Crystal  Symmetry  System  Theory  Remark  Result
zinc-blende CdTe  F-43m  P on Cd's site  r2SCAN+rVV10  -  shortest P–Te separation, defect charge 0 2.64 Å; displacement of P from the lattice site in charge state 0 0.71 Å
amorphous InGaZnO_x (In/Ga/Zn molar ratio 5/1/6)  -  O atom (neighbours Zn at 1.96 Å (which has 4 O), Zn at 1.96 Å (4 O), Zn at 1.98 Å (3 O), In at 2.16 Å (6 O); 3.08 Å from the defect) at an O vacancy with one H 4.0 Å away (charge 0; as H on metal; the missing O was bonded to 4 Zn; the metals nearest to the vacant site are Zn at 1.7 Å, Zn at 1.9 Å, Zn at 2.0 Å, In at 2.5 Å and Zn at 3.2 Å)  HSE06 on r2SCAN geometries  not checked against measurements; a learned potential made the glass; it may ionize in a larger cell; this form is never the stable one in HSE06  ¹⁷O a_iso -38.3 MHz; smallest-magnitude principal component of the oxygen-17 hyperfine interaction -30.7 MHz; intermediate-magnitude ¹⁷O A-tensor principal component -31.0 MHz; largest-magnitude ¹⁷O A-tensor principal component -53.3 MHz